{"formula": "monoclinic Cu₃AsCl₃", "sg": "Pm, no. 6", "xc": "PET-OMAD-S (machine-learned potential)", "VRH shear modulus G [GPa]": 13.50, "VRH Young's modulus [GPa]": 34.70, "Voigt-Reuss-Hill Poisson ratio ν_VRH": 0.285, "speed of sound (longitudinal, polycrystalline) [km/s]": 3.245, "S-wave velocity of the polycrystalline material [km/s]": 1.778, "θ_D^el [K]": 215.1}
{"formula": "orthorhombic IrFeBi₂O₈", "sg": "Cmmm, no. 65", "xc": "SevenNet-l3i5 (machine-learned potential)", "VRH shear modulus G [GPa]": 51.72, "VRH Young's modulus [GPa]": 137.2, "Voigt-Reuss-Hill Poisson ratio ν_VRH": 0.326, "speed of sound (longitudinal, polycrystalline) [km/s]": 4.957, "S-wave velocity of the polycrystalline material [km/s]": 2.518, "θ_D^el [K]": 353.1}
{"formula": "Cr3Pt7", "sg": "C2/m", "xc": "MACE-MPA-0 (machine-learned potential)", "VRH shear modulus G [GPa]": 98.85, "VRH Young's modulus [GPa]": 257.6, "Voigt-Reuss-Hill Poisson ratio ν_VRH": 0.303, "speed of sound (longitudinal, polycrystalline) [km/s]": 4.554, "S-wave velocity of the polycrystalline material [km/s]": 2.421, "θ_D^el [K]": 326.7}
{"formula": "W2ZrS5Te", "sg": "Cm", "xc": "PET-MAD-S 1.6+D3(BJ) (machine-learned potential)", "VRH shear modulus G [GPa]": 22.27, "VRH Young's modulus [GPa]": 56.38, "Voigt-Reuss-Hill Poisson ratio ν_VRH": 0.266}
{"formula": "Y2SSe2", "sg": "C2/m", "xc": "PET-MAD-S 1.6 (machine-learned potential)", "VRH shear modulus G [GPa]": 32.95, "VRH Young's modulus [GPa]": 79.49, "Voigt-Reuss-Hill Poisson ratio ν_VRH": 0.206, "speed of sound (longitudinal, polycrystalline) [km/s]": 4.491, "S-wave velocity of the polycrystalline material [km/s]": 2.732, "θ_D^el [K]": 297.1}
{"formula": "Nb5Mo4Fe", "sg": "P4/mmm", "xc": "SevenNet-l3i5 (machine-learned potential)", "VRH shear modulus G [GPa]": 40.10, "VRH Young's modulus [GPa]": 112.9, "C11 [GPa]": 263.5, "C12 [GPa]": 172.7, "C13 [GPa]": 177.0, "C33 [GPa]": 254.1}
{"formula": "V2GaGe", "sg": "P63/mmc", "xc": "PBEsol", "VRH shear modulus G [GPa]": 41.41, "VRH Young's modulus [GPa]": 112.5, "C11 [GPa]": 144.2, "C12 [GPa]": 113.4, "C13 [GPa]": 133.1, "C33 [GPa]": 178.6}
{"formula": "tetragonal Cu₃PS₄ (copper(I) tetrathiophosphate)", "sg": "I4̄2m, no. 121", "xc": "PET-OMat-S (machine-learned potential)", "VRH shear modulus G [GPa]": 36.44, "VRH Young's modulus [GPa]": 95.23, "C11 [GPa]": 114.1, "C12 [GPa]": 63.58, "C13 [GPa]": 68.20, "C33 [GPa]": 110.7}
{"formula": "tetragonal NiPtCo₆", "sg": "P4/nmm, no. 129", "xc": "SevenNet-0 (machine-learned potential)", "VRH shear modulus G [GPa]": 60.24, "VRH Young's modulus [GPa]": 163.9, "C11 [GPa]": 253.3, "C12 [GPa]": 186.5, "C13 [GPa]": 164.4, "C33 [GPa]": 231.9}
{"formula": "monoclinic In₃Ga₂NAs₄", "sg": "Cm, no. 8", "xc": "PET-OMAD-S (machine-learned potential)", "VRH shear modulus G [GPa]": 31.30, "VRH Young's modulus [GPa]": 81.18, "Voigt-Reuss-Hill Poisson ratio ν_VRH": 0.297, "theoretical Vickers hardness (H_v, empirical model) [GPa]": 4.727, "speed of sound (longitudinal, polycrystalline) [km/s]": 4.337, "S-wave velocity of the polycrystalline material [km/s]": 2.332}
{"formula": "rhombohedral BaPdAuGa", "sg": "R3m, no. 160", "case": "on the lattice of BaPdCuGa", "xc": "SevenNet-0 (machine-learned potential)", "VRH shear modulus G [GPa]": 22.58, "VRH Young's modulus [GPa]": 61.73, "C11 [GPa]": 117.3, "C12 [GPa]": 69.78, "C13 [GPa]": 57.10, "C33 [GPa]": 98.54}
{"formula": "trigonal Rh₃CuAl₂", "sg": "P3m1, no. 156", "xc": "MACE-MPA-0 (machine-learned potential)", "VRH shear modulus G [GPa]": 68.46, "VRH Young's modulus [GPa]": 179.4, "C11 [GPa]": 250.7, "C12 [GPa]": 101.3, "C13 [GPa]": 104.9, "C33 [GPa]": 303.3}